With HSE06, we obtain for the hafnium–silicon complex (Hf_Al–Si_Al) in AlN (charge +1, spin 1/2, about C1 symmetry, nucleus: Al with 4 N at 1.88 to 1.91 Å, 5.33 Å from the atom with the most spin) (remark: sensitive to the k-mesh; rough, as it's sensitive to the k-mesh; the isotropic part lacks core polarization) a ²⁷Al Fermi contact coupling A_iso of 15.5 MHz and a b(²⁷Al) = (A_∥ − A_iso)/2 of 0.68 MHz.

Calculations on the calcium–nitrogen complex (Ca_Al–N_O) in alpha-Al₂O₃ (charge -1, spin 1/2, about C1 symmetry, nucleus: Al with 1 N at 1.86 Å and 5 O at 1.87 to 2.01 Å, 1.86 Å from the atom with the most spin) with PBEsol on HSE06 geometries (remark: the isotropic part lacks core polarization) yield a ²⁷Al Fermi contact coupling A_iso of -32.0 MHz and a b(²⁷Al) = (A_∥ − A_iso)/2 of 0.84 MHz.